DFT-LDA run on Cd7S2Se3Te2 [Cm], Bi atom occupying a Te lattice site (site 1 of 2), on 1 of 6 sublattice sites (remark: doubtful: it includes the strain energy of another functional's geometry) finished: energy of substitution = 1.62 eV
rev-vdW-DF2 run on ordered PtS0.5SeTe0.5 [Pm], Sb atom occupying a Te lattice site (site 2 of 2), on 1 of 4 sublattice sites (remark: doubtful: it includes the strain energy of another functional's geometry) finished: energy of substitution = 0.27 eV
rMS-RPBEl run on Cd8Se3Te5 [Cm], Zn substituting for Cd (site 5 of 5), 1 in 16 (remark: doubtful: it includes the strain energy of another functional's geometry) finished: energy of substitution = 0.05 eV
GGA-PBEsol run on Ir2Ti3Si3 [Cmcm], Ag atom occupying an Ir lattice site, on 1 of 12 sublattice sites finished: energy of substitution = 2.08 eV
PET-OMat-S (machine-learned potential) run on Ga2CuTi6 [P-62m], Mg atom occupying a Ti lattice site (12-fold site), on 1 of 18 sublattice sites finished: energy of substitution = 0.38 eV
vdW-DF run on ordered Mg0.5Hg0.5Se [Pmn2_1], Sb atom occupying a Se lattice site (next to 1 Hg and 3 Mg), on 1 of 16 sublattice sites (remark: doubtful: it includes the strain energy of another functional's geometry) finished: energy of substitution = 2.75 eV
GGA-PBEsol run on Cr23C6 [Fm-3m], W substituting for Cr (12-fold site), 1 in 23 finished: energy of substitution = 1.01 eV
GGA-PBEsol run on Cd2MgSTe2 [P3m1], In atom occupying a Cd lattice site (next to 3 S and 1 Te), on 1 of 8 sublattice sites finished: energy of substitution = 0.59 eV
r2SCAN+SOC run on cubic perovskite MoBaO3 [Pm-3m], La atom occupying a Ba lattice site, on 1 of 8 sublattice sites (remark: doubtful) finished: energy of substitution = -0.23 eV
MACE-MPA-0 (machine-learned potential) run on TiSnO3 [Pm], Ag atom occupying a Sn lattice site, on 1 of 6 sublattice sites finished: energy of substitution = 1.52 eV
r²SCAN run on Co3Sc2Si [P6_3/mmc], In atom occupying a Si lattice site, on 1 of 6 sublattice sites finished: energy of substitution = 2.39 eV
r²SCAN run on Ba3Rh4Sn4 [I-42m], Al substituting for Sn, 1 in 12 finished: energy of substitution = 0.33 eV